## Ga–O bond cleavage in the Ga silicate cluster model [Ga(OH)<sub>3</sub>-OSi(OH)<sub>3</sub>]⁻ by OH⁻ in aqueous solution, 3 further explicit waters, etchant at 1 mol/L, hydrolysis
ωB97M-V/SMD//B3LYP-D4 results
remark: this method missed its lab check; the change with temperature is unreliable; continuum solvation is poor at so high a charge; the metal has fewer neighbors than in many solids, so may react far more easily than its film; the metal may hold too few waters; ωB97M-V's barriers on metals are below measured ones; forms with a further bridge, which can be much lower, were left out
ΔG‡(80 °C, largest rise from reactants or any earlier minimum): 36.6 kJ/mol
lg(k/s⁻¹) per bond from Eyring theory at 80 °C and c(etchant) = 1 mol/L: 7.4

## Si-Ge bond breaking by HF(aq) in SiGe modeled as a SiH<sub>2</sub>(GeH<sub>3</sub>)-GeH<sub>3</sub> cluster, 2 further explicit waters, etchant at 1 mol/L, associative path
ωB97M-V/SMD//B3LYP-D4 results
remark: this method missed its lab check; the change with temperature is unreliable; ωB97M-V's barriers for Ge and SiGe are far above those from measured etch rates
ΔG‡(80 °C, largest rise from reactants or any earlier minimum): 114.7 kJ/mol
lg(k/s⁻¹) per bond from Eyring theory at 80 °C and c(etchant) = 1 mol/L: -4.1

## Sc-O bond breaking by HF(aq) in Sc<sub>2</sub>O<sub>3</sub> modeled as a ScCl<sub>2</sub>(H<sub>2</sub>O)-OSc(OH)<sub>2</sub>(H<sub>2</sub>O) cluster, 3 further explicit waters, etchant at 1 mol/L, a path on which the metal first binds the new group
ωB97M-V/SMD//B3LYP-D4 results
remark: this method missed its lab check; the change with temperature is unreliable; the metal has fewer neighbors than in many solids, so may react far more easily than its film; the metal may hold too few waters; ωB97M-V's barriers on metals are below measured ones; forms with a further bridge, which can be much lower, were left out
ΔG‡(80 °C, largest rise from reactants or any earlier minimum): 58.1 kJ/mol
lg(k/s⁻¹) per bond from Eyring theory at 80 °C and c(etchant) = 1 mol/L: 4.3

## Ge–O scission by OH⁻(aq) in the Ge(OH)<sub>3</sub>-OSiH<sub>3</sub> cluster representing the oxide of SiGe, 6 further explicit waters, etchant at 1 mol/L, associative path
ωB97M-V/SMD//B3LYP-D4 results
remark: this method missed its lab check; the change with temperature is unreliable
ΔG‡(80 °C, largest rise from reactants or any earlier minimum): 32.9 kJ/mol
lg(k/s⁻¹) per bond from Eyring theory at 80 °C and c(etchant) = 1 mol/L: 8.0

## the aqueous cleavage of the Si-F bond of Si(OH)3-F by OH⁻, 1 further explicit water, etchant at 1 mol/L, associative path
ωB97M-V/SMD//B3LYP-D4 results
remark: this method missed its lab check; the change with temperature is unreliable; with so few waters the barrier may be far off
ΔG‡(80 °C, largest rise from reactants or any earlier minimum): 46.7 kJ/mol
lg(k/s⁻¹) per bond from Eyring theory at 80 °C and c(etchant) = 1 mol/L: 6.0

## aqueous H<sub>2</sub>O<sub>2</sub> oxidizing the Si-Si bond of the silicon model cluster Si(OH)<sub>3</sub>-Si(OH)<sub>3</sub>, 3 further explicit waters, etchant at 1 mol/L, multistep oxidation
ωB97M-V/SMD//B3LYP-D4 results
remark: this method missed its lab check; the change with temperature is unreliable
ΔG‡(80 °C, largest rise from reactants or any earlier minimum): 100.4 kJ/mol
lg(k/s⁻¹) per bond from Eyring theory at 80 °C and c(etchant) = 1 mol/L: -2.0

## wet-chemical Si-Si bond oxidation by aqueous peracetic acid in a Si(OH)<sub>3</sub>-Si(SiH<sub>3</sub>)<sub>3</sub> cluster representing silicon, 3 further explicit waters, etchant at 1 mol/L, multistep oxidation
ωB97M-V/SMD//B3LYP-D4 results
remark: this method missed its lab check; the change with temperature is unreliable
ΔG‡(80 °C, largest rise from reactants or any earlier minimum): 80.1 kJ/mol
lg(k/s⁻¹) per bond from Eyring theory at 80 °C and c(etchant) = 1 mol/L: 1.0

## Si–Ge bond cleavage in SiH<sub>2</sub>(GeH<sub>3</sub>)-GeH<sub>3</sub> (a cluster model of SiGe) by HF<sub>2</sub>⁻ in aqueous solution, 6 further explicit waters, etchant at 1 mol/L, associative path
ωB97M-V/SMD//B3LYP-D4 results
remark: this method missed its lab check; the change with temperature is unreliable; rough, as its top isn't a saddle; ωB97M-V's barriers for Ge and SiGe are far above those from measured etch rates
ΔG‡(80 °C, largest rise from reactants or any earlier minimum): 95.0 kJ/mol
lg(k/s⁻¹) per bond from Eyring theory at 80 °C and c(etchant) = 1 mol/L: -1.2